Ru(CH3)Cp(CO)2 adsorbed on Ru(0001) precovered with 6.3 CH3 per nm², 1.59 nm² cell by r²SCAN+rVV10//rev-vdW-DF2 (remark: the same calculation in rev-vdW-DF2 missed its lab check on clean surfaces; the layer rearranges into a higher form than its reference, and a lower one may exist; it may split as it lands; the search may have missed a lower arrangement of the layer) -> change in adsorption energy from the clean surface (positive if weaker) 1.72 eV
Mo((CH3)3CN)2(N(CH3)2)2 adsorbed on Mo(110) precovered with 24.0 B per nm², A = 1.75 nm² by r²SCAN+rVV10//rev-vdW-DF2 (remark: the same calculation in rev-vdW-DF2 missed its lab check on clean surfaces; the search may have missed a lower arrangement of the layer) -> change in adsorption energy from the clean surface (positive if weaker) 0.90 eV